Computed values

ωB97X-D3(BJ) gives gaseous benzotriazole⁻ (doublet, anion of: benzotriazole) (remark: more diffuse functions might bind the anion more; the ion is at best metastable) a minimum Hirshfeld group charge q(CH) of -0.15 e, a maximum Hirshfeld partial charge among the CH groups of -0.10 e, an algebraically smallest Hirshfeld (stockholder) charge on an individual C atom not attached to H of -0.04 e, a highest Hirshfeld charge among C atoms not bonded to H of -0.02 e, a net charge on the NH group from Hirshfeld population analysis of 0.04 e and an algebraically smallest Hirshfeld (stockholder) charge on an individual N atom not attached to H of -0.24 e.
ωB97X-D3(BJ) gives gaseous chd (name: 1,3-cyclohexadiene) a minimum Hirshfeld group charge q(CH) of -0.02 e, a maximum Hirshfeld partial charge among the CH groups of 0.00 e and a Hirshfeld charge per CH2 group of 0.02 e.